Within PBE0-D3(BJ)//ωB97X-D3(BJ), the gas-phase dissociative electron attachment e⁻ + GeMeF2 → GeMeF + F⁻ (remark: not checked against measurements) is found to have a thermochemical threshold energy at 0 K of 0.63 eV.
the aqueous cleavage of the Ge-O bond of Ge(OH)3-OGe(OH)3 (a cluster model of GeO2) by NH2OH (by its O) (3 further explicit waters, etchant at 1 mol/L, associative path) was studied in LC-ωPBE-D3(BJ)/SMD//B3LYP-D4 (remark: this method missed its lab check; the change with temperature is unreliable), where its log10 of the Eyring rate per bond in s⁻¹ (80 °C, 1 mol/L of etchant) equals 2.5.
Within transition-state theory on HSE06-D3(BJ)//r²SCAN+rVV10, the reaction OH* + aniline → NHPh* + H2O on amorphous Ta2O5 with 4.7 OH per nm² (1.27 nm² cell, gas at 10 Pa) (remark: r2SCAN+rVV10 missed its lab check on sticking probabilities; one patch of a glass that a learned potential made; the slab has a lower form) is found to have a Arrhenius activation energy of the reaction from the adsorbed state (250 °C) of 1.33 eV, a log10 of the rate constant of the reaction from the adsorbed state in s⁻¹ (250 °C) of -0.2, a log10 of the reverse rate constant in s⁻¹ (250 °C) of 10.3 and a log10 of the reaction probability per collision (250 °C) of -3.9.
An In atom (with a share of the trapped electrons; neighbours O at 2.11, 2.15 and 2.18 Å; nearest metal Zn at 2.60 Å; 2.73 Å from the defect) at interstitial H (charge -1; as a hydroxyl; nearest metals Ga at 2.5 Å, Zn at 2.5 Å, In at 2.7 Å, Zn at 3.0 Å and In at 3.1 Å) in InGaZnO₄ in a low-density amorphous state at 5.24 g/cm³ was studied in HSE06 ΔSCF on r²SCAN geometries (remark: not checked against measurements; a learned potential made the glass; it may ionize in a larger cell; metals trap two of the electrons, and in HSE06 such forms are almost never as stable as charge +1; includes a lasting rearrangement of the glass; without the cell's charged background, about 0.2 eV higher per unit of positive charge), where its core-level In 3d binding-energy shift (relative to its element's mean in the defect-free film) equals -0.77 eV.
Within transition-state theory on rev-vdW-DF2//r²SCAN+rVV10, the reaction GeH4 → GeH3* + H* (opening one of the surface's Si-Si bonds) on Si(100)-(2×1), with one H on each dimer atom (1.18 nm² cell, gas at 10 Pa) (remark: this method missed its lab check on sticking probabilities) is found to have a log10 of the net rate per site in s⁻¹, ignoring competing reactions (150 °C) of -21.3, a log10 of the net rate per site in s⁻¹, ignoring competing reactions (250 °C) of -16.8, a log10 of the net rate per site in s⁻¹, ignoring competing reactions (350 °C) of -13.7 and a log10 of the net rate per site in s⁻¹, ignoring competing reactions (450 °C) of -11.4.
the N–Cd pair (neutral atoms, isolated) (collision treated classically, repulsive wall only, lowest state found, as a function of relative translational energy) was studied in scalar-relativistic CCSD(T) (remark: not checked against measurements), where its momentum-transfer cross section (at 100 eV) equals 2.75 Å², its momentum-transfer cross section (at 300 eV) equals 1.60 Å², its momentum-transfer cross section (at 1000 eV) equals 0.799 Å² and its momentum-transfer cross section (at 3000 eV) equals 0.357 Å².
Within rev-vdW-DF2, the band of the rock of CH3 bonded to C (mixed with the rock of CH3 bonded to N; the highest in wavenumber of 3 such; 4 modes per cell) at the reacting site after the step O-H* + Hf(NEtMe)4 → O-Hf(NEtMe)3* + HNEtMe on dimerized Ge(100)-(2×1) slab with one Ge–OH and one Ge–H bond per dimer (all Ge–OH on the same side of the row) (cell area 1.3 nm²) (remark: the product may have lower forms) is found to have a harmonic wavenumber (intensity-weighted mean) of 1049 cm-1.
Within RPBE//rev-vdW-DF2, H2O adsorbed on Mo/Si-terminated tetragonal MoSi2(110) (remark: the same calculation in rev-vdW-DF2 missed its lab check) is found to have an adsorption energy (negative if bound) of -0.31 eV.
Within LDA, wurtzite Al0.75Sc0.25N with Zn on 8.33% of the cation sites and Zr on 8.33% of the cation sites (stress-free, one quasi-random Al28Sc12Zr4Zn4N48 cell) (remark: the same calculation in r2SCAN+rVV10 missed its lab check) is found to have an electromechanical coupling kt² of 26.3 %.
Within rev-vdW-DF2 with HSE06 band edges, the point defect Wᵢ in ordered Hf₀.₅Zr₀.₅O₂ (P1̄, No. 2) (ordered structure, atoms exchanged with the bulk elements) (remark: a lower state may be missing; not checked against measurements) is found to have a formation energy with Fermi level in mid gap of 4.21 eV and a most stable charge with Fermi level in mid gap of 3 e.
gas-phase negative ion formation via e⁻ + SeO₂(OH)₂ → SeO(OH)₂ + O⁻ was studied in B2GP-PLYP-D3(BJ)//ωB97X-D3(BJ) (remark: not checked against measurements), where its thermochemical threshold energy at 0 K equals 1.03 eV.
Within r²SCAN-D4//ωB97X-D3(BJ), the process GeF₃(NH₂)(g) + e⁻ → GeF₂(NH₂)(g) + F⁺(g) + 2e⁻ (remark: not checked against measurements) is found to have a thermochemical threshold energy at 0 K of 22.74 eV.
Si-substituted anatase TiO₂ (1 Si on Ti sites per 8 formula units) (at equilibrium lattice parameters) was studied in PBEsol (remark: the same calculation in r2SCAN+rVV10 missed its lab check; these methods wrongly put other TiO2 phases below rutile), where its energy relative to the rutile phase equals -50.8 meV per formula unit.
Within rev-vdW-DF2//r²SCAN+rVV10, the reaction Mo(NtBu)2(NMe2)2 → Mo(NtBu)2(NMe2)* + NMe2* (Mo(NtBu)2(NMe2)2 = bis(tert-butylimido)bis(dimethylamido)molybdenum) at a full inhibitor layer of 3-hexyne (bound by hexyne → C6H9* + ½ H2; 2.8 per nm²), less one molecule per cell, on pristine TiN(100) (1.78 nm² supercell) (remark: not checked against measurements; from a constrained structure, not a true saddle) is found to have a transition-state energy (relative to the separated reactants) of 0.74 eV, an activation barrier (from the adsorbed state) of 1.64 eV and a shift of the transition-state energy by the inhibitor (inhibited less uninhibited surface, each at its best site) of 2.92 eV.
Within r²SCAN+rVV10//rev-vdW-DF2, N2H4 adsorbed on Rh(211) precovered with 9.4 NH per nm² (1.07 nm² cell) (remark: the same calculation in rev-vdW-DF2 missed its lab check on clean surfaces; the slab's lower magnetic state isn't used) is found to have an adsorption energy (negative if bound) of -0.92 eV and a change in adsorption energy from the clean surface (positive if weaker) of 1.05 eV.
An O atom (bonded to 1 Ga and 3 Zn; 3.55 Å from the defect) at interstitial H (charge +1; as a hydroxyl; nearest metals Ga at 2.4 Å, Zn at 2.5 Å, Zn at 2.6 Å, Ga at 2.8 Å and Zn at 3.1 Å) in amorphous Ga-Zn mixed oxide with a molar Ga-to-Zn ratio of 1:2 was studied in LAK on r²SCAN geometries (remark: such values missed their lab check; a learned potential made the glass), where its quadrupole coupling C_Q of ¹⁷O equals -2.50 MHz.
a 5-layer stack of WS2 in AbA BcB CbC BcB AbA stacking (sites lettered from the bottom, anions in capitals) was studied in rev-vdW-DF2 (remark: not checked against measurements), where its lattice constant (fixed at the lone layer's) equals 3.170 Å, its interlayer binding energy (per interface) equals 22.71 meV/Å², its electrostatic potential step (vacuum above minus below) equals 0.0 mV and its out-of-plane 2D polarization (positive upward) equals 0.000 pC/m.
The point defect Co_In in bixbyite In₂O₃ (charge +1, spin 1/2, on the In site with 6 O at a mean 2.18 Å, about S6 symmetry, nucleus: In with 6 O at 2.14 to 2.23 Å, 6.35 Å from the atom with the most spin, mean of 6 alike) was studied in DD-PBE0 on HSE06 geometries (remark: the isotropic part lacks core polarization), where its isotropic ¹¹⁵In hyperfine coupling a equals 1.34 MHz and its axial ¹¹⁵In hyperfine coupling b (A∥ = a + 2b) equals 0.07 MHz.
Within r²SCAN+rVV10 with PBEsol's Born charges and ε∞, rutile TiO₂ with 1 Ti replaced by Sn in a supercell of 8 formula units ((110) film clamped to the lattice of IrO2, space group P1, the ideal rutile cell's axes a ≤ b, single domain at 0 K and fixed strain) (remark: this method missed its lab check; seems to include a switch that may be irreversible; the cell is polar, so this may be a frozen ferroelectric's response; undoped rutile TiO2 comes out much too soft) is found to have a permittivity between fields of ±1 MV/cm (normal to the film) of 293, a polarization induced by 1 MV/cm (normal to the film, in the stiffer sense) of 20.39 μC/cm² and an energy density stored at 1 MV/cm (normal to the film, in the stiffer sense) of 11.06 J/cm³.
the gas-phase reaction CoCp(CO) + Si(OH)(CH3)(OSiH3)2 → CoH(OSi(CH3)(OSiH3)2)Cp(CO) (second reactant: a molecular model of a silanol beside a methyl; surface modeled: a low-k organosilicate) was studied in PW6B95-D3(BJ)//ωB97X-D3(BJ) (remark: not checked against measurements), where its reaction enthalpy at 298 K equals 20.6 kJ/mol.
Within scalar-relativistic ωB97M-V, the Cl–Ag pair (neutral atoms, isolated) (lowest state found, E(AB) − E(A) − E(B)) (remark: not checked against measurements) is found to have an interaction energy (1.2 Å apart) of 44.71 eV, an interaction energy (1.3 Å apart) of 28.35 eV, an interaction energy (1.4 Å apart) of 17.45 eV, an interaction energy (1.5 Å apart) of 10.09 eV, an interaction energy (1.6 Å apart) of 5.136 eV and an interaction energy (1.8 Å apart) of -0.356 eV.
a stack of α-In2Se3-type Ga2Se3 (fourfold side up), α-In2Se3-type Ga2Se3 (fourfold side down) and α-In2Se3-type Ga2Se3 (fourfold side up) (bottom to top) in AcBbA BcCaB CbAaC stacking (site order: bottom to top, uppercase = anion) was studied in HSE06 on r²SCAN+rVV10 geometries (remark: not checked against measurements), where its mean electrostatic potential at layer 2's atoms minus layer 1's (from the bottom) equals -6.8 mV and its mean electrostatic potential at layer 3's atoms minus layer 2's (from the bottom) equals 24.6 mV.
Within r²SCAN+rVV10, bare Al(110) following chlorine adsorption, 8.9 × 10¹⁴ cm⁻² Cl added (0.90 nm² surface cell) (remark: a rebuilt layer, which a real surface needn't reach; from a provisional projection) is found to have a mean ICOHP of the intact back bonds to Al before the modification (surface Al bonded to 1 Cl of the added atoms) of -2.17 eV and a mean ICOHP of the intact back bonds to Al after the modification (surface Al bonded to 1 Cl of the added atoms) of -2.13 eV.
Within r²SCAN with half a core hole, an O atom (of a hydroxyl; neighbours In at 2.21 Å (which has 6 O), In at 2.33 Å (6 O), In at 2.44 Å (5 O); H at 1.005 Å; 1.01 Å from the defect) at interstitial H (charge +1; as a hydroxyl; nearest metals In at 2.5 Å, In at 2.6 Å, In at 2.7 Å, In at 2.7 Å and In at 3.0 Å) in amorphous phase of In-Ga-Zn-O with 5:1:3 cation stoichiometry (broadening width 1 eV, energies corrected to reproduce the experimental peak in ZnO) (remark: not checked against measurements; a learned potential made the glass) is found to have a peak cross-section of the O K-edge absorption (1st of 2 peaks) of 0.99 Mb and a peak cross-section of the O K-edge absorption (2nd of 2 peaks) of 1.41 Mb.